Computed values

Calculations on the (10-10) surface plane of trigonal AuCuSn2 (P-3m1, No. 164) (7.3 Å slab) with optB88-vdW (remark: doubtful: it includes the strain energy of another functional's geometry) yield a surface energy of 1.0 J/m².

Calculations on the (110) surface plane of rock-salt lead selenide (Fm-3m, No. 225) (11.0 Å slab) with SevenNet-0 (machine-learned potential) yield a surface energy of 0.3 J/m².